ωB97M-V//ωB97X-D3(BJ) predicts that the gas-phase ion-pair formation e⁻ + Nb(O)H(OiPr)2 → Nb(O)H(OiPr)⁻ + OiPr⁺ (rearranged) + e⁻ (remark: not checked against measurements; a ground state's spin is unsure) has a thermochemical threshold energy at 0 K of 9.32 eV.
CCSD(T)//ωB97X-D3(BJ) gives the appearance of AlF₂(thf)⁺ from gas-phase AlF₃(thf) by electron impact, with neutral F and 2 electrons as the other products (thf: tetrahydrofuran) (remark: not checked against measurements) a thermochemical threshold energy at 0 K of 12.94 eV.
r²SCAN-D4//ωB97X-D3(BJ) predicts that the gas-phase dissociative electron attachment e⁻ + In(OH)(Me-amd)2 → In(Me-amd)2 + OH⁻ (Me-amd: N,N'-dimethylacetamidinato) (remark: not checked against measurements) has a thermochemical threshold energy at 0 K of 2.15 eV.
ωB97M-V//ωB97X-D3(BJ) gives the gas-phase dissociative ionization e⁻ + MnCp(CO)(SMe2) → MnCp(CO) + Me2S⁺ + 2 e⁻ (remark: not checked against measurements) a thermochemical threshold energy at 0 K of 9.23 eV.
CCSD(T)//ωB97X-D3(BJ) gives the gas-phase dissociative ionization e⁻ + SiF(NMe2)2 → Si(NMe2)2⁺ + F + 2 e⁻ (remark: not checked against measurements) a thermochemical threshold energy at 0 K of 12.17 eV.
B2GP-PLYP-D3(BJ)//ωB97X-D3(BJ) gives the gas-phase dissociative electron attachment e⁻ + Co(CO)(NO)(PMe3) → Co(NO)(PMe3)⁻ + CO (remark: not checked against measurements; an electronic state is unsure; a structure keeps a stray imaginary mode) a thermochemical threshold energy at 0 K of 1.77 eV.
r²SCAN-D4//ωB97X-D3(BJ) predicts that the gas-phase dissociative electron attachment e⁻ + MoCl5(OSiMe3) → MoCl4(OSiMe3)⁻ + Cl (remark: not checked against measurements) has a thermochemical threshold energy at 0 K of -1.51 eV.
ωB97M-V//ωB97X-D3(BJ) predicts that the gas-phase dissociative ionization e⁻ + Y(OH)(OiPr)2 → Y(OiPr)2⁺ + OH + 2 e⁻ (remark: not checked against measurements) has a thermochemical threshold energy at 0 K of 10.60 eV.
PBE0-D3(BJ)//ωB97X-D3(BJ) gives the gas-phase dissociative ionization e⁻ + Bi(NMe2) → Bi + NMe2⁺ (rearranged) + 2 e⁻ (remark: not checked against measurements; a ground state's spin is unsure) a thermochemical threshold energy at 0 K of 7.43 eV.
CCSD(T)//ωB97X-D3(BJ) predicts that the gas-phase dissociative ionization e⁻ + SbCl2(NHtBu) → SbCl2⁺ + NHtBu + 2 e⁻ (remark: not checked against measurements) has a thermochemical threshold energy at 0 K of 11.04 eV.
ωB97M-V//ωB97X-D3(BJ) predicts that the gas-phase DEA channel NbF₅(thf) + e⁻ → F⁻ + NbF₄(thf) (thf: tetrahydrofuran) (remark: not checked against measurements) has a thermochemical threshold energy at 0 K of 2.03 eV.
CCSD(T)//ωB97X-D3(BJ) gives the gas-phase dissociative electron attachment e⁻ + TiCpBr2 → TiBr2⁻ + Cp (remark: not checked against measurements; some of this molecule's thresholds have a large triples correction; a ground state's spin is unsure) a thermochemical threshold energy at 0 K of 2.97 eV.